Crystal  Symmetry  System  Method  Remark  Substitution energy [eV]
TiO2-II  Pbcn  Ca substituting for Ti, 1 in 8  r²SCAN  doubtful: it includes the strain energy of another functional's geometry  5.9
titanium disilicide  P3$_{2}$12  Ta atom occupying a Ti lattice site (Ta$_\text{Ti}$), 1/9 substitution  HSE06  -  -0.1
Pb$_{3}$Mg$_{3}$P$_{2}$TeO$_{14}$  P321  Sb atom occupying a P lattice site (Sb$_\text{P}$), 1/4 substitution  MACE-MPA-0 (machine-learned potential)  -  5.0
YAgZrS4  Imma  Br substituting for S (next to 1 Ag, 2 Y and 1 Zr), 1 in 16  r2SCAN+D3(BJ)-ATM  -  0.1
CuCo$_{4}$Nb  F-43m  Zn atom occupying a Co lattice site (Zn$_\text{Co}$), 1/16 substitution  r2SCAN+rVV10  -  0.1
L12 Rh$_{3}$Ta  Pm-3m  Pd atom occupying a Ta lattice site (Pd$_\text{Ta}$), 1/8 substitution  r2SCAN+SOC  -  3.4
CdI2-type zirconium ditelluride  -  Sb atom occupying a Zr lattice site (Sb$_\text{Zr}$), 1/9 substitution  vdW-DF3-opt2  -  3.0
α-aluminum fluoride  -  Cl atom occupying a F lattice site (Cl$_\text{F}$), 1/24 substitution  HSE06  -  4.1